## α-cristobalite SiO2(101) with 4.9 single silanols per nm², reaction O-AlEt(OH)* + H2O → O-Al(OH)2* + C2H6 (co-reactant's ligand exchange; following O-H* + AlEt3 → O-AlEt2* + C2H6 and then O-AlEt2* + H2O → O-AlEt(OH)* + C2H6; the grafted Al is bonded to one O and one OH of the surface), 1.63 nm² cell
transition-state theory on HSE06-D3(BJ)//r2SCAN+rVV10 results
remark: r2SCAN+rVV10 missed its lab check on barriers
log10 of the barrier-crossing rate in s⁻¹ per vacant site from the gas phase at 200 °C and 1 Torr: -1.3
log10 of the barrier-crossing rate in s⁻¹ per vacant site from the gas phase at 300 °C and 1 Torr: -0.7
log10 of the barrier-crossing rate in s⁻¹ per vacant site from the gas phase at 400 °C and 1 Torr: -0.3
log10 of the rate constant (s⁻¹) for reaction from the adsorbed state at 100 °C: -4.8
log10 of the rate constant (s⁻¹) for reaction from the adsorbed state at 200 °C: -1.1
log10 of the rate constant (s⁻¹) for reaction from the adsorbed state at 300 °C: 1.3